Simulation summary

Ca₂SrBr₆ [No. 189] by PBEsol (remark: without LO-TO splitting) -> top optical phonon 175 cm-1